First-principles data

β-Si3N4(0001) with 6.0 OH/nm² and 6.0 NH/nm², reaction O-H* + Hf(OtBu)4 → O-Hf(OtBu)3* + tBuOH (Hf(OtBu)4 = tetrakis(tert-butoxo)hafnium), 1.50 nm² periodic slab, gas held at 10 Pa by transition-state theory on ωB97M-V//r2SCAN+rVV10 (remark: r2SCAN+rVV10 missed its lab check on sticking probabilities; the slab has a lower form) → Arrhenius activation energy of the reaction from the adsorbed state (250 °C) 0.29 eV, log10 of the rate constant of the reaction from the adsorbed state in s⁻¹ (250 °C) 7.9, log10 of the reverse rate constant in s⁻¹ (250 °C) 3.3, log10 of the reaction probability per collision (250 °C) -2.8